DFT results

compound  symmetry  system  theory  remark  result
LaNiGa  P4/nmm  -  r2SCAN meta-GGA  -  volumetric mass density 6.95 g/cm3; decomposition energy (negative if stable) 63 meV atom⁻¹; energy of cohesion 4.35 eV per atom; N(E_F) 0.76 per eV per atom
HgO4Si2  P-3m1, no. 164  -  HSE06 hybrid DFT  -  calculated bandgap energy 0.31 eV
Bi7GdGe7MnTe20  Cm, no. 8  (010) surface plane  r2SCAN+rVV10  -  surface formation energy 0.50 J/m2
GeIr  Pnma, no. 62  -  r2SCAN meta-GGA  -  E_form of the lowest-energy stoichiometric antisite pair 2.89 eV
Hf2N2Te  P-3m1, no. 164  (10-11) surface plane  r2SCAN meta-GGA  -  surface formation energy 0.73 J/m2
C32H34BO4N  P1, no. 1  (011) surface plane  r2SCAN+D4  -  surface formation energy 0.08 J/m2
AuS2Sc  R-3m, no. 166  -  HSE06 hybrid DFT  -  calculated lowest direct bandgap 3.11 eV; calculated E_g (with SOC) 2.01 eV
HfO6V4  Pnma, no. 62  -  r2SCAN+U, without spin-orbit coupling, over all directions  -  electron effective mass m* 4.50 m_e
Ba11SrLu23AgO48  Pm  -  r2SCAN meta-GGA  -  calculated bandgap energy 0.59 eV
InO6PaRa2  P4/mmm, no. 123  (111) surface plane  r2SCAN meta-GGA  -  surface formation energy 1.29 J/m2
ordered TiRu2Sn0.5Si0.5  P4/mmm, no. 123  -  r2SCAN meta-GGA  -  volumetric mass density 9.41 g/cm3; decomposition energy (negative if stable) 29 meV atom⁻¹; energy of cohesion 6.09 eV per atom
CaNiGe  P21/c  (100) surface, no spin  r2SCAN meta-GGA  -  work function φ 2.83 eV
LaBiO4  P2/c  -  r2SCAN meta-GGA  -  G 51 GPa; Young's modulus 133 GPa
Tl2CaTe2  R-3m  -  HSE06 hybrid DFT  -  calculated bandgap energy 1.02 eV
Cl4K2NTa  P4mm, no. 99  -  r2SCAN+rVV10  -  mean atomic volume 25.0 Å^3/atom
N5Sc4Zr  Immm, no. 71  -  r2SCAN+rVV10  -  G 177 GPa; Young's modulus 422 GPa
Ge4La5  Pnma, no. 62  -  r2SCAN meta-GGA  the magnetic order is undecided  site magnetic moment (max.) 0.13 μB; magnetisation μ_0M 0.04 T; abs((N_↑ − N_↓)/(N_↑ + N_↓)) at E_F 16 %
Ag8Ga7MnO8S8  P1, no. 1  -  r2SCANh  -  mean atomic volume 18.5 Å^3/atom
Gd4O4Se5V3  R-3m, no. 166  -  r2SCAN meta-GGA  -  volumetric mass density 7.00 g/cm3; decomposition energy (negative if stable) 27 meV atom⁻¹; energy of cohesion 5.83 eV per atom
CdIn2S2Se2  F-43m, no. 216  (100) surface plane  r2SCAN meta-GGA  -  surface formation energy 0.39 J/m2
BKTa4Te4  Ima2, no. 46  -  r2SCAN meta-GGA  -  magnetization M 0.00 Bohr magnetons per atom
AgTe2Ti  P-3m1, no. 164  -  r2SCAN meta-GGA  the magnetic order is undecided  magnetization M 0.25 Bohr magnetons per atom
AgO4ScZn2  P-3m1, no. 164  -  HSE06 hybrid DFT  -  magnetization M 0.00 Bohr magnetons per atom
GeMg3S4Sc2  Cm, no. 8  -  HSEsol  -  enthalpy of formation -1.50 eV per atom